Computed values

Task: estimate the MACE-MPA-0 (machine-learned potential) result for cubic PbInO₃ in Pm3̄m, cubic.
Answer: formation energy -1.08 eV/atom

Task: estimate the GGA-PBE result for cubic BaZrPt₄ in F4̄3m, cubic (remark: doubtful: it includes the strain energy of another functional's geometry).
Answer: formation energy -0.52 eV/atom

Task: estimate the rSCAN result for monoclinic In₄Ga₂P₃As₃ in Cm, monoclinic (remark: doubtful: it includes the strain energy of another functional's geometry).
Answer: formation energy -0.39 eV/atom

Task: estimate the GGA-PBEsol result for trigonal MnNiSe₂ in P3̄m1, trigonal.
Answer: formation energy -0.33 eV/atom

In the lab, Ni3Si (Pm-3m) shows a formation enthalpy of -149 kJ/mol, or -0.386 eV/atom (298 K).
Q: What does DFT-LDA give for Ni3Si in Pm-3m?
A: The formation energy is -0.51 eV/atom.

Q: What does GGA-PBE give for YScAlN3 in Cmmm (remark: doubtful: it includes the strain energy of another functional's geometry)?
A: The formation energy is -1.39 eV/atom.

Q: What does GGA-PBEsol give for a sheet of WMoS4?
A: The formation energy is -0.76 eV/atom.

Q: What does rVV10 give for tetragonal MgSn₂ZnO₄ in P4mm, tetragonal?
A: The formation energy is -1.64 eV/atom.

Q: What does WC give for monoclinic CoPt₃GeSi₃ in Pm, monoclinic (remark: doubtful: it includes the strain energy of another functional's geometry)?
A: The formation energy is -0.64 eV/atom.

Task: estimate the GGA-PBE result for rhombohedral Ta₄Mo₂RuCo in R3̄m, rhombohedral (remark: doubtful: it includes the strain energy of another functional's geometry).
Answer: formation energy -0.23 eV/atom

Q: What does r2SCAN meta-GGA give for tetragonal ScCu₄Al₈ in I4/mmm, tetragonal?
A: The formation energy is -0.31 eV/atom.

Task: estimate the WC result for tetragonal AuMnSb in I4̄m2, tetragonal (remark: doubtful: it includes the strain energy of another functional's geometry).
Answer: formation energy 0.16 eV/atom